DFT results

Crystal & Case & Theory & Remark & Result \\
\hline
otherwise hydrogen-covered silicon (110) face & band of the Si-H stretch of SiH bonded to three Si (one mode per cell) at the reacting site before the step SiH3CH3(g) → SiH2CH3* + H* (at two bonded surface atoms (bare Si and bare Si)), slab model with a cell area of 1.3 nm² & DFT-PBEsol & not checked against measurements; rough, from few k-points & infrared intensity (per cell, summed over both in-plane directions) 54 km/mol \\
amorphous SiO2 with 4.1 OH per nm² & band of the Hf-Cl stretch of Cl bonded to Hf (mixed with the torsion of OH bonded to Si; one mode per cell) at the reacting site after the step O-H* + HfCl4 → O-HfCl3* + HCl, 1.5 nm² cell & r2SCAN+rVV10 & not checked against measurements; one small patch, and a learned potential made the glass; the product may have lower forms & infrared intensity (per cell, field normal to the surface) 7.5 km/mol \\
β-Si3N4(0001) functionalized with NH2 at 6.0/nm² and NH at 6.0/nm² & band of the antisymmetric Mo-F stretch of F bonded to Mo (mixed with the wag of NH2 bonded to Si; motion of the slab's own bonds; 5 modes per cell) at the reacting site before the step N-MoF5* + NH3 → N-MoF4(NH2)* + HF (earlier: MoF6 binds at N-H and loses F as HF; one surface proton had also moved), slab model with a cell area of 1.5 nm² & r2SCAN+rVV10 & not checked against measurements; less sure, as it couples to atoms that were held & infrared intensity (per cell, field normal to the surface) 70 km/mol \\